Calculated properties

We ran LAK on r2SCAN geometries on an H atom (neighbours Ga at 1.70 Å (which has 4 O), In at 1.83 Å (4 O); nearest O at 2.25 and 2.50 Å) at an O vacancy with one H 2.4 Å away (charge 0; as H on metal; the missing O was bonded to 2 In and 1 Ga; the metals nearest to the vacant site are Ga at 1.7 Å, In at 2.0 Å, In at 2.6 Å, In at 3.1 Å and Ga at 3.5 Å) in amorphous In-Ga oxide (In:Ga = 1:2) (remark: not checked against measurements; a learned potential made the glass; this form is never the stable one in HSE06) and found that its ¹H a_iso is 22 MHz, its ¹H hyperfine interaction along the principal axis of weakest coupling is 20.2 MHz, its middle eigenvalue of the ¹H hyperfine matrix (ordered by magnitude) is 20.6 MHz and its ¹H HFCC (largest-magnitude principal component) is 25.0 MHz.
When an H atom (neighbours Zn at 1.62 Å (which has 3 O), Zn at 1.81 Å (4 O), Zn at 1.90 Å (4 O); nearest O at 2.30 and 2.56 Å) at an O vacancy with one H 4.0 Å away (charge 0; as H on metal; the missing O was bonded to 4 Zn; the metals nearest to the vacant site are Zn at 1.7 Å, Zn at 1.9 Å, Zn at 2.0 Å, In at 2.5 Å and Zn at 3.2 Å) in amorphous InGaZnO_x (In/Ga/Zn molar ratio 5/1/6) is calculated with LAK on r2SCAN geometries (remark: not checked against measurements; a learned potential made the glass; it may ionize in a larger cell; this form is never the stable one in HSE06), the ¹H a_iso is 21.1 MHz, the ¹H hyperfine interaction along the principal axis of weakest coupling is 20.0 MHz, the middle eigenvalue of the ¹H hyperfine matrix (ordered by magnitude) is 20.8 MHz and the ¹H HFCC (largest-magnitude principal component) is 22.6 MHz.
We ran HSE06 on r2SCAN geometries on an H atom (neighbours Ga at 1.56 Å (which has 3 O); nearest O at 2.51 and 2.71 Å) at an O vacancy holding one H (charge 0; as H on metal; the missing O was bonded to 3 Ga; nearest metals Ga at 1.7 Å, Ga at 2.5 Å, Ga at 2.7 Å, Ga at 3.2 Å and Ga at 3.7 Å) in amorphous-phase Ga2O3 (remark: not checked against measurements; a learned potential made the glass; this form is never the stable one in HSE06) and found that its ¹H a_iso is 15.5 MHz, its ¹H hyperfine interaction along the principal axis of weakest coupling is 12.9 MHz, its middle eigenvalue of the ¹H hyperfine matrix (ordered by magnitude) is 13.3 MHz and its ¹H HFCC (largest-magnitude principal component) is 20.4 MHz.
When an H that isn't a hydroxyl's at an O vacancy holding one H (charge 0; with one electron trapped on metals) in amorphous Ga-Zn-O with Ga:Zn = 5:1 is calculated with LAK on r2SCAN geometries (remark: not checked against measurements; a learned potential made the glass; such forms are almost never the stable ones; some sites may ionize in a larger cell; some sites aren't minima in HSE06), the isotropic ¹H hfcc, average of the 8 sites where it's bound to 1 Ga and 1 Zn is 101 MHz.
When an H atom (neighbours In at 1.86 Å (which has 5 O), In at 1.90 Å (5 O); nearest O at 2.35 and 2.46 Å) at an O vacancy with one H 4.0 Å away (charge 0; as H on metal; the missing O was bonded to 3 In and 1 Ga; the metals nearest to the vacant site are In at 1.8 Å, In at 1.9 Å, In at 2.5 Å, In at 3.3 Å and In at 3.4 Å) in amorphous InGaZnO_x (In/Ga/Zn molar ratio 4/1/1) is calculated with DFT (r2SCAN) (remark: not checked against measurements; a learned potential made the glass; it may ionize in a larger cell; this form is never the stable one in HSE06), the ¹H a_iso is 17.8 MHz, the ¹H hyperfine interaction along the principal axis of weakest coupling is 16.6 MHz, the middle eigenvalue of the ¹H hyperfine matrix (ordered by magnitude) is 17.2 MHz and the ¹H HFCC (largest-magnitude principal component) is 19.5 MHz.
We ran DFT (r2SCAN) on an H atom (neighbours Zn at 1.64 Å (which has 2 O), Zn at 2.25 Å (4 O); nearest O at 2.83 and 2.85 Å) at an O vacancy holding one H (charge 0; as H on metal; the missing O was bonded to 4 Zn; nearest metals Zn at 1.9 Å, Zn at 2.0 Å, Zn at 2.1 Å, Zn at 2.4 Å and Zn at 3.6 Å) in amorphous Ga-Zn-O with Ga:Zn = 1:5 (remark: not checked against measurements; a learned potential made the glass; this form is never the stable one in HSE06) and found that its ¹H a_iso is 82.8 MHz, its ¹H hyperfine interaction along the principal axis of weakest coupling is 80.5 MHz, its middle eigenvalue of the ¹H hyperfine matrix (ordered by magnitude) is 81.3 MHz and its ¹H HFCC (largest-magnitude principal component) is 86.5 MHz.
We ran LAK on r2SCAN geometries on an H atom (neighbours Zn at 1.75 Å (which has 3 O), Zn at 1.77 Å (3 O); nearest O at 2.56 and 2.71 Å) at an O vacancy with one H 2.1 Å away (charge 0; as H on metal; the missing O was bonded to 2 In and 1 Zn; the metals nearest to the vacant site are In at 2.1 Å, In at 2.1 Å, Zn at 2.4 Å, Zn at 3.6 Å and Zn at 3.6 Å) in a-InGaZnO4 at a low density of 5.53 g/cm³ (remark: not checked against measurements; a learned potential made the glass; the structure isn't a minimum in HSE06; it may ionize in a larger cell; this form is never the stable one in HSE06) and found that its ¹H a_iso is 66.2 MHz, its ¹H hyperfine interaction along the principal axis of weakest coupling is 63.8 MHz, its middle eigenvalue of the ¹H hyperfine matrix (ordered by magnitude) is 64.6 MHz and its ¹H HFCC (largest-magnitude principal component) is 70.2 MHz.
When an H that isn't a hydroxyl's at an O vacancy holding one H (charge 0; with one electron trapped on metals) in amorphous In-Ga-O with In:Ga = 1:5 is calculated with DFT (r2SCAN) (remark: not checked against measurements; a learned potential made the glass; such forms are almost never the stable ones; some sites may ionize in a larger cell; some sites aren't minima in HSE06; some sites have a separate and much higher structure than the next lower charge's), the mean ¹H Fermi contact hyperfine coupling across 25 sites is 48 MHz, the minimum isotropic ¹H hyperfine coupling constant over 25 sites is 3.0 MHz, the maximum isotropic hfc constant for ¹H (25 sites) is 285 MHz, the 1σ width of the distribution of ¹H isotropic hyperfine couplings over 25 sites is 66 MHz, the ¹H isotropic hfc, mean over 6 sites where it bonds to 1 Ga is 46 MHz and the ¹H isotropic hfc, mean over 9 sites where it bonds to 2 Ga is 29 MHz.
We ran DFT (r2SCAN) on an H atom (neighbours Ga at 1.61 Å (which has 3 O), In at 2.07 Å (4 O); nearest O at 2.46 and 2.53 Å) at an O vacancy holding one H (charge 0; as H on metal; the missing O was bonded to 2 In and 2 Ga; nearest metals In at 1.8 Å, Ga at 2.1 Å, In at 2.5 Å, Ga at 2.9 Å and In at 3.0 Å) in amorphous In-Ga-O with In:Ga = 2:1 (remark: not checked against measurements; a learned potential made the glass; it may ionize in a larger cell; this form is never the stable one in HSE06) and found that its ¹H a_iso is 108 MHz, its ¹H hyperfine interaction along the principal axis of weakest coupling is 101 MHz, its middle eigenvalue of the ¹H hyperfine matrix (ordered by magnitude) is 104 MHz and its ¹H HFCC (largest-magnitude principal component) is 119 MHz.
We ran HSE06 on r2SCAN geometries on an H atom (neighbours Ga at 1.57 Å (which has 3 O); nearest O at 2.61 and 2.74 Å) at an O vacancy holding one H (charge 0; as H on metal; the missing O was bonded to 3 In and 1 Ga; nearest metals Ga at 2.1 Å, In at 2.5 Å, In at 2.7 Å, In at 3.2 Å and In at 3.2 Å) in amorphous In-Ga-O with In:Ga = 1:1 (remark: not checked against measurements; a learned potential made the glass; this form is never the stable one in HSE06) and found that its ¹H a_iso is 20.5 MHz, its ¹H hyperfine interaction along the principal axis of weakest coupling is 16.9 MHz, its middle eigenvalue of the ¹H hyperfine matrix (ordered by magnitude) is 17.0 MHz and its ¹H HFCC (largest-magnitude principal component) is 27.6 MHz.
We ran DFT (r2SCAN) on an H atom (neighbours Zn at 1.64 Å (which has 3 O), In at 2.15 Å (4 O); nearest O at 2.78 and 2.79 Å) at an O vacancy holding one H (charge 0; as H on metal; the missing O was bonded to 2 In and 2 Zn; nearest metals In at 1.9 Å, Zn at 2.2 Å, In at 2.3 Å, Zn at 2.3 Å and In at 3.3 Å) in amorphous In-Ga-Zn oxide (In:Ga:Zn = 4:2:3) (remark: not checked against measurements; a learned potential made the glass; this form is never the stable one in HSE06) and found that its ¹H a_iso is 109 MHz, its ¹H hyperfine interaction along the principal axis of weakest coupling is 107 MHz, its middle eigenvalue of the ¹H hyperfine matrix (ordered by magnitude) is 108 MHz and its ¹H HFCC (largest-magnitude principal component) is 113 MHz.
We ran LAK on r2SCAN geometries on an H atom (neighbours In at 1.78 Å (which has 4 O), In at 2.12 Å (4 O), Zn at 2.19 Å (4 O); nearest O at 2.26 and 2.66 Å) at an O vacancy with one H 2.5 Å away (charge 0; as H on metal; the missing O was bonded to 1 In, 1 Ga and 2 Zn; the metals nearest to the vacant site are Ga at 1.8 Å, Zn at 2.1 Å, In at 2.4 Å, Zn at 2.5 Å and Ga at 3.3 Å) in amorphous InGaZnO_x (In/Ga/Zn molar ratio 1/1/4) (remark: not checked against measurements; a learned potential made the glass; this form is never the stable one in HSE06) and found that its ¹H a_iso is 39.8 MHz, its ¹H hyperfine interaction along the principal axis of weakest coupling is 38.1 MHz, its middle eigenvalue of the ¹H hyperfine matrix (ordered by magnitude) is 38.5 MHz and its ¹H HFCC (largest-magnitude principal component) is 42.7 MHz.